Simulation summary

When Ti2CoVSi2 (space group R3m, No. 160) is calculated with r2SCAN, the density of states within about 0.2 eV of the Fermi energy is 0.324 states/eV per atom, the spin polarization around the Fermi energy is -29.70 %, the G_Hill is 82.80 GPa, the Young's modulus (Voigt–Reuss–Hill average) is 209.9 GPa, the second-order elastic constant C11 is 287.8 GPa and the second-order elastic constant C12 is 115.3 GPa.